When Hf2Pt9Sn (P4/mmm) is calculated with DFT-r2SCAN, the average Bader charge of Hf is 2.01 e, the average Bader charge of Pt is -0.58 e and the average Bader charge of Sn is 1.18 e.